Q: What does r²SCAN give for indium substituting for germanium (In_{Ge}) (4-fold site) in Ge2TeS2 [Cc] (1 in 12)?
A: The energy of substitution is -0.05 eV.

Task: estimate the PET-OMAD-S (machine-learned potential) result for sodium substituting for niobium (Na_{Nb}) in Nb4N5 [I4/m] (1 in 16).
Answer: energy of substitution 3.18 eV

Task: estimate the BEEF-vdW result for Si substituting for Ga in GaBPAs [R3m] (under -1.2% of biaxial strain in the (0001) plane (on the ordered crystal's own axes), 1 in 7) (remark: doubtful).
Answer: energy of substitution 0.78 eV

Q: What does r²SCAN give for nickel substituting for zinc (Ni_{Zn}) (next to 4 Al and 8 Zn) in Zn3Al [P4/mmm] (1 in 24) (remark: doubtful)?
A: The energy of substitution is -0.93 eV.